DFT results

- zinc-blende AlP (F-43m), interstitial Si, charge +2: HSE06 (remark: its small supercell probably lowers the symmetry) d(Si–Al) to the closest Al atom 2.58 angstrom, silicon–aluminum separation for the 2nd through 4th closest neighboring aluminum atoms 2.59 angstrom, interatomic separation r(Si-P) for the 3 P atoms closest to Si 2.68 angstrom, interatomic distance r between Si and its 4th–6th closest P atoms 2.73 angstrom